r2SCAN gives missing O atom near the interface of an Al2O3 film on Al0.25Ga0.75N(0001) (4.8 Å inside the a-Al2O3 layer, measured from interface 1 with the Ga-face (0001) of Al0.25Ga0.75N, site bonded to 3 Al atoms) (remark: one site in one model; the same calculation in HSE06 missed its lab check) a transition level above valence band of Al0.25Ga0.75N (+1/0) of 2.05 eV. TASK gives a vacant N site near the interface of Si3N4 on both polar faces of Al0.25Ga0.75N (5.3 Å inside the a-Si3N4 layer, measured from interface 2 with the N-face (000-1) of Al0.25Ga0.75N, site bonded to 3 Si atoms) (remark: one site in one model; a metastable level in HSE06; includes a wider rearrangement of the stack; not converged with the cell's size; the same calculation in HSE06 missed its lab check) a transition level above valence band of Al0.25Ga0.75N (+3/+2) of 1.80 eV.